Calculated properties

We ran PBEsol on cubic FeRu (space group Pm-3m, #221) and found that its elastic Debye temperature is 454.0 K. When rhombohedral NaSbO<sub>2</sub> (space group R-3m, #166) is calculated with SevenNet-l3i5 (machine-learned potential), the elastic Debye temperature is 356.4 K. When Al4As3Sb (space group Cm) is calculated with SevenNet-0+D3(BJ) (machine-learned potential), the elastic Debye temperature is 304.1 K. When tetragonal CuAl<sub>3</sub> (space group P4/mmm, #123) is calculated with EAM (force field), the elastic Debye temperature is 401.5 K. When tetragonal Al<sub>2</sub>NP (space group P-4m2, #115) is calculated with PBEsol, the elastic Debye temperature is 622.1 K. We ran LDA on orthorhombic CdMgSSe (space group Pmm2, #25) and found that its elastic Debye temperature is 232.5 K. We ran LDA on wurtzite CdTe (space group P6<sub>3</sub>mc, #186) (relaxed from Cmc2_1) and found that its elastic Debye temperature is 163.5 K. Measurements on CdTe (F-43m) find a Debye temperature of 162.7 K (single crystal, from elastic constants). When LaZn (space group Pm-3m) (on the lattice of YZn) is calculated with PBE, the elastic Debye temperature is 235.8 K. When infinite-layer CaCuO<sub>2</sub> is calculated with r2SCAN, the elastic Debye temperature is 572.6 K. When chalcopyrite MgGeAs<sub>2</sub> (in the unit cell of MgSiAs<sub>2</sub>) is calculated with r2SCAN+D3(BJ), the elastic Debye temperature is 293.0 K. We ran PBE on SiGe (space group I-4m2) and found that its elastic Debye temperature is 447.5 K. When trigonal GeC (space group P3m1, #156) is calculated with PBEsol, the elastic Debye temperature is 729.3 K.